Computed values

ZnAgBa(0001) slab in P-6m2, half a layer of Ba termination above AgZn
functional: DFT (r2SCAN)
WF: 2.05 eV

BaAs3 in C2/m, (110) surface, ending in half a plane of As over Ba
functional: r²SCAN+rVV10
WF: 2.99 eV

Bi5InLa2(1 1 0) slab in Cmmm, 2 Bi termination above La
functional: r²SCAN+rVV10
WF: 4.35 eV

Ti2Se3(0001) slab in R-3, Ti termination above 3 Se
functional: DFT (r2SCAN)
WF: 2.78 eV

Yb4As3 in I-43d, (100) surface, ending in As over 2 Yb
functional: r²SCAN+rVV10
WF: 4.11 eV

ScAu3 in Pmmn, (010) surface, ending in 2 Au over ScAu
functional: DFT (r2SCAN)
WF: 5.05 eV

IrY2Si2(0 1 0) slab in C2/m, IrY2Si2 termination above IrY2Si2
functional: DFT (r2SCAN)
WF: 3.79 eV

Hf2Y2N3(1 0 0) slab in C2/m, half a layer of Y termination above Hf
functional: DFT (r2SCAN)
WF: 3.93 eV

Rh2CaGe2(0 0 1) slab in I4/mmm, Ge termination above 2 Rh
functional: DFT (r2SCAN)
WF: 4.67 eV

V3As2 in P4/m, (100) surface, ending in As over V (out of VAs) and V
functional: DFT (r2SCAN)
WF: 4.48 eV

Ba2SrRuO6 in I4/m, (001) surface, ending in O over 2 Ba
functional: DFT (r2SCAN)
WF: 3.64 eV

Ga2Cr3V3(11-20) slab in R32, 2 Cr termination above Cr
functional: DFT (r2SCAN)
WF: 4.07 eV

AlCu2S3(0 3 1) slab in Imm2, 3 S termination above Cu2Al
functional: DFT (r2SCAN)
WF: 6.48 eV

Cu3Bi2O8(0 0 1) slab in P21/c, half a layer of Cu2O4 termination above BiO2
functional: DFT (r2SCAN)
WF: 6.41 eV

Zr8Pd3Zn in P4/mmm, (001) surface, ending in Zr over Zr, Pd, Zr, Zr, Pd, Zr, Zr and Pd
functional: DFT (r2SCAN)
WF: 3.66 eV

RuMnYSi2(0 0 1) slab in I-4m2, half a layer of Y termination above Si
functional: DFT (r2SCAN)
WF: 2.47 eV